Simulation summary

CH3 adsorbed on Ru(0001) precovered with 13.8 O per nm², 1.02 nm² cell; r²SCAN+rVV10//rev-vdW-DF2 (remark: the same calculation in rev-vdW-DF2 missed its lab check on clean surfaces); surface binding energy of the adsorbate, Eb (negative if bound) -1.05 eV; adsorption energy relative to that on the clean surface (positive = destabilized) 1.42 eV
initially clean w-ZnO(10-10) after exchanging 6.0 O per nm² for 2 F each, 1.34 nm² cell; r²SCAN+rVV10; mean QTAIM (Bader) atomic charge of added F bonded to 2 Zn -0.75 e; d_F-Zn (avg.), added F bound to 2 Zn 1.913 Å
amorphous Ga-Zn oxide (Ga:Zn = 5:1), Ga atom (neighbours O at 1.76, 1.84 and 1.86 Å; H at 1.62 Å; nearest metal Ga at 2.95 Å; 1.62 Å from the defect) at an O vacancy holding one H (charge +1; as H on metal; the missing O was bonded to 3 Ga; nearest metals Ga at 1.7 Å, Ga at 1.8 Å, Ga at 2.2 Å, Ga at 3.5 Å and Ga at 3.5 Å); DFT-r2SCAN (remark: such values missed their lab check; a learned potential made the glass); ⁷¹Ga quadrupolar coupling constant C_Q -25.9 MHz; EFG tensor asymmetry 0.39
polar orthorhombic (Pca21) Hf0.5Zr0.5O2 with Fe on 6.25% of the cation sites and compensating vacancies on 1.56% of the O sites, stress-free, one quasi-random Hf15Zr15Fe2O63 cell, uniform polarization reversal with oxygen crossing the cation planes, through Pbcm; DFT (LDA) (remark: the same calculation in r2SCAN+rVV10 missed its lab check; real films switch at far lower fields); intrinsic Ec from the steepest slope of the path (forward) 14.5 MV/cm; theoretical intrinsic coercivity from the steepest slope of the polarization-reversal path, backward 14.6 MV/cm
low-density amorphous InGaZnO4 (5.24 g/cm³), O atom (neighbours Zn at 1.95 Å (which has 4 O), In at 2.05 Å (5 O), In at 2.07 Å (5 O)), defect-free, quenched sample 1, 1 eV broadening, energy scale calibrated to ZnO's measured peak; r²SCAN with half a core hole (remark: not checked against measurements; a learned potential made the glass); O K-edge σ_abs at peak 1 of 4 0.95 Mb; O K-edge XANES peak height (absolute cross section, 2nd of 4 peaks) 0.80 Mb; σ_abs at the 3rd of 4 O K-edge peaks 0.80 Mb; absolute height of the 4th of 4 oxygen K-edge XAS peaks 0.86 Mb
non-crystalline In–Ga–Zn oxide with [In]:[Ga]:[Zn] = 3:2:1, O atom (bonded to 1 In and 2 Ga at 1.85 to 2.12 Å), defect-free, quenched sample 2; r²SCAN with semicore states (remark: such values missed their lab check; a learned potential made the glass); ¹⁷O quadrupole coupling constant (C_Q) 4.71 MHz
the gas-phase protolysis Co(CH2CHCH2)(CO)3 + CH3OH → Co(CH3O)(CO)3 + CH3CHCH2; r²SCAN-D4//ωB97X-D3(BJ) (remark: the same calculation in ωB97M-V missed its lab check on activation energies); singlet TS enthalpy relative to isolated reactants (T = 298 K) 82.5 kJ mol⁻¹
isolated neutral Ga–Mo atom pair, lowest electronic state found, head-on collision, by centre-of-mass energy; scalar-relativistic CCSD(T) (remark: not checked against measurements); distance of closest approach at 1000 eV 0.613 Å
Cu at the coincidence-site interface formed by Ru(0001) and wurtzite-type AlN(000-1) with N termination, most stable site, one solute atom per 0.76 nm², matched at 4:3 surface cells, rotated by 30°, AlN strained by 0.5% and 0.5%; DFT-r2SCAN (remark: an idealized interface, with no sites tried inside the AlN); nearest Ru neighbor distance of the Cu solute 2.54 Å; nearest N neighbor distance of the Cu solute 2.77 Å; nearest Al neighbor distance of the Cu solute 3.18 Å; net Bader charge of the Cu solute 0.21 e; Hirshfeld-projected local moment on the Cu impurity atom 0.00 μ_B; Voronoi volume of the Cu solute 13.7 Å^3
SiO2/GaN (polar faces), Ga atom (bonded to 3 N at 1.87 to 1.89 Å; 0.0 Å from the defect's centre; 1.1 Å into the GaN from the interface at the Ga face (0001) of GaN) at a Ga dangling bond (backed by three N) (charge +1; 1.1 Å into the GaN from the interface at the Ga face (0001) of GaN) in a stack; PBEsol ΔSCF on HSE06 geometries (remark: atoms' shifts narrowly missed their lab check; one small model of the interface); Ga 2p CLS vs. the mean BE in the defect-free GaN interior 1.26 eV; Ga 2p core-level shift in the initial-state approximation, relative to the average for atoms inside the GaN in the absence of the defect 1.25 eV; total Ga 2p BE shift minus its initial-state part (ref. mean line inside defect-free GaN) 0.01 eV
pristine TiN(100), F atom (bonded to Ti of the surface; one of 4 alike) of reacted SF6 (split into F2S (with no bond to the surface) and 4 × F (on Ti)), coverage 0.86 per nm²; RPBE ΔSCF on r²SCAN+rVV10 geometries (remark: not checked against measurements; other products may be lower); F 1s binding energy shift relative to F bonded to S in gas-phase SF6 (work function of the adsorbate-free surface added) -8.30 eV
NaCl-type MgO with 2 Be substituted for Mg per 16 formula units, one quasi-random cell, (111) film clamped to the lattice of NbN, space group P1, pseudocubic axes a ≤ b ≤ c, single domain at 0 K and fixed strain; r²SCAN+rVV10 with PBEsol's Born charges and ε∞ (remark: not checked against measurements; r2SCAN+rVV10 missed a lab check of how strain shifts anatase's soft mode; r2SCAN+rVV10 misses the rise in permittivity seen in real (Be,Mg)O films); field-induced polarization perpendicular to the film at 1 MV/cm, for the softer field polarity 0.99 μC/cm²; energy density ∫E dP on charging to 1 MV/cm in the softer of the two out-of-plane directions 0.50 J/cm³
polar o-HfO2 co-doped on the cation sublattice with Y (3.12%) and Nb (3.12%), stress-free, one quasi-random Hf30YNbO64 cell, uniform polarization reversal with the polar and spacer layers swapping roles; DFT-PBEsol (remark: not checked against measurements; another path to the same state is lower); energy barrier to polarisation reversal, ΔEb 84.2 meV per formula unit
the gas-phase reaction PH2(nPr) → PH3 + propene; CCSD(T)//PBE0-D3(BJ) (remark: not checked against measurements); one-step activation enthalpy at 298 K 288.0 kJ mol⁻¹
free-standing (001) slab of antipolar orthorhombic (Pbca) HfO2 with 8 cation layers, indexed on a 10.0 × 5.2 × 5.0 Å cell, bare; one-shot HSE06 on r²SCAN+rVV10 orbitals and geometries (remark: not checked against measurements); surface energy per unit area (mean of both faces) 1.75 J/m²; E − E(bulk monoclinic P21/c) 412.6 meV per cation; bulk energy of the parent phase with respect to monoclinic P21/c bulk 56.9 meV per cation
gas-phase reaction Pt(CO)3(NH3) → Pt(CO)2(NH3) + CO; a collision-limit estimate on CCSD(T)//PBE0-D3(BJ) (remark: not checked against measurements); upper limit of log10 k∞ (k∞ in s⁻¹) at 200 °C 12.6